Simulation summary

clean Si(001)-2×1 with −1.5% in-plane biaxial strain, neutral Te atom on Si's site, 2.29 nm² supercell | r2SCAN+rVV10 (remark: this method missed its lab check; may include the trapping of the dopant's carrier) | ΔE(9→2), negative when favorable: -1.48 eV | ΔE(9→3) between dimer rows, negative when favorable: -0.71 eV | segregation energy from layer 9 to layer 6, negative if favorable: -0.27 eV
clean Si(001)-2×1, with its top layer of Ge, neutral As atom on Si's site, 2.36 nm² cell | HSE06-D3(BJ)//r2SCAN+rVV10 (remark: r2SCAN+rVV10 missed its lab check; its electronic state is in doubt; may include the trapping of the dopant's carrier; the reference's carrier lies at the surface, so it depends on that one's depth) | ΔE(9→2), negative when favorable: -0.60 eV